Q: What does HSE06 on r²SCAN geometries give for an O atom (bonded to 3 In and 1 Zn; 1.63 Å from the defect) at an O vacancy holding two H (charge 0; as two H on metals; the missing O was bonded to 3 In; nearest metals In at 1.8 Å, In at 2.2 Å, In at 2.3 Å, In at 3.1 Å and In at 3.3 Å) in amorphous In-Zn-O with In:Zn = 5:1 (remark: such values missed their lab check; a learned potential made the glass; includes a lasting rearrangement of the glass)?
A: The C_Q(¹⁷O) is -2.52 MHz.

Q: What does LAK on r²SCAN geometries give for an O atom (bonded to 2 In, 1 Ga and 1 Zn; 3.04 Å from the defect) at an O vacancy with one H 4.0 Å away (charge -1; as H on metal; the missing O was bonded to 2 In and 1 Ga; the metals nearest to the vacant site are Zn at 1.7 Å, In at 2.0 Å, In at 2.5 Å, Zn at 3.0 Å and Ga at 3.5 Å) in a-InGaZnO4 (cooling rate 270 K/ps) (remark: such values missed their lab check; a learned potential made the glass; it may ionize in a larger cell; metals trap two of the electrons, and in HSE06 such forms are almost never as stable as charge +1)?
A: The C_Q(¹⁷O) is 1.67 MHz.

Q: What does HSE06 on r²SCAN geometries give for an O atom (bonded to 3 In and 1 Zn; 3.81 Å from the defect) at an O vacancy holding one H (charge +1; as H on metal; the missing O was bonded to 2 In and 2 Zn; nearest metals Zn at 2.0 Å, In at 2.1 Å, In at 2.4 Å, Zn at 2.5 Å and Zn at 3.5 Å) in amorphous In-Ga-Zn-O (In:Ga:Zn = 2:1:3) (remark: such values missed their lab check; a learned potential made the glass)?
A: The C_Q(¹⁷O) is 2.32 MHz.

Q: What does HSE06 on r²SCAN geometries give for an O atom (bonded to 3 In at 2.10 to 2.11 Å) in amorphous In2O3 (defect-free, quenched sample 7) (remark: such values missed their lab check; a learned potential made the glass)?
A: The C_Q(¹⁷O) is 4.62 MHz.